{"compound": "alpha-quartz GeO2", "space_group": "P3121", "system": "interstitial Ti, in the growth that favours it most, with chemical potentials relative to the elements of -4.72 eV for Ti", "method": "r2SCAN with HSE06 band edges", "remark": "a lower state may be missing; not checked against measurements", "charge-state +2 formation energy (EF at the VB maximum) [eV]": -4.44, "charge-state +1 formation energy (EF at the VB maximum) [eV]": -0.63, "charge-state 0 formation energy (EF at the VB maximum) [eV]": 3.18, "formation energy with the Fermi level at midgap [eV]": 1.05}
{"compound": "4H-SiC", "space_group": "P63mc", "system": "Zn on C's site, on the 2b site with 4 Si neighbours at a mean 1.88 Å, in the growth that favours it most, with chemical potentials relative to the elements of 0 eV for Zn and -0.59 eV for C", "method": "r2SCAN with HSE06 band edges", "remark": "an unsure finite-size correction; not checked against measurements", "charge-state +4 formation energy (EF at the VB maximum) [eV]": 3.15, "charge-state +3 formation energy (EF at the VB maximum) [eV]": 3.40}
{"compound": "CuAu-ordered GaAlAs₂", "system": "point defect Nᵢ, ordered alloy, under the most favorable growth conditions for the defect, Δμ_N = -2.01 eV relative to the elemental phase", "method": "r2SCAN with HSE06 band edges", "remark": "a lower state may be missing; not checked against measurements", "charge-state +1 formation energy (EF at the VB maximum) [eV]": 3.66, "charge-state 0 formation energy (EF at the VB maximum) [eV]": 3.78, "charge-state -1 formation energy (EF at the VB maximum) [eV]": 4.73, "charge-state -3 formation energy (EF at the VB maximum) [eV]": 8.80, "formation energy with the Fermi level at midgap [eV]": 3.78}
{"compound": "α-Si₃N₄", "space_group": "P31c, No. 159", "system": "point defect Nb_Si, Wyckoff 6c, CN = 4 (N), d_avg = 1.74 Å, growth conditions minimizing the formation energy, with μ_Nb − μ_Nb(element) = -1.63 eV and μ_Si − μ_Si(element) = -1.6 eV", "method": "r2SCAN with HSE06 band edges", "remark": "not checked against measurements", "charge-state +1 formation energy (EF at the VB maximum) [eV]": -0.30, "charge-state 0 formation energy (EF at the VB maximum) [eV]": 2.79, "charge-state -1 formation energy (EF at the VB maximum) [eV]": 6.90, "charge-state -2 formation energy (EF at the VB maximum) [eV]": 12.53, "formation energy with the Fermi level at midgap [eV]": 2.77}
{"compound": "cubic In₂O₃", "system": "point defect Znᵢ, growth conditions chosen to minimise the dopant's formation energy, Zn chemical potential -0.21 eV referenced to the element", "method": "r2SCAN with HSE06 band edges", "remark": "a lower state may be missing; not checked against measurements", "charge-state +2 formation energy (EF at the VB maximum) [eV]": -3.13, "formation energy with the Fermi level at midgap [eV]": -0.53}
{"compound": "rhombohedral YOF", "space_group": "R-3m", "system": "interstitial N, with the pure elements as reservoirs", "method": "hybrid DFT (HSE06)", "remark": "a lower state may be missing; the guest may have taken a host atom's site; not checked against measurements", "charge-state -3 formation energy (EF at the VB maximum) [eV]": 15.96}
{"compound": "zinc-blende GeSi", "system": "point defect Ag_Si, optimal growth conditions for doping, Ag at 0 eV and Si at 0 eV on a chemical-potential scale where the pure elements are 0", "method": "r2SCAN with HSE06 band edges", "remark": "not checked against measurements", "charge-state 0 formation energy (EF at the VB maximum) [eV]": 2.32, "charge-state -1 formation energy (EF at the VB maximum) [eV]": 2.98, "charge-state -2 formation energy (EF at the VB maximum) [eV]": 4.00, "formation energy with the Fermi level at midgap [eV]": 2.32}
{"compound": "In3AlAs4", "space_group": "P-43m", "system": "Y on In's site, an ordered alloy, in the growth that favours it most, with chemical potentials relative to the elements of -2.95 eV for Y and 0 eV for In", "method": "r2SCAN+rVV10 with HSE06 band edges", "remark": "not checked against measurements", "charge-state 0 formation energy (EF at the VB maximum) [eV]": 1.76, "formation energy with the Fermi level at midgap [eV]": 1.76}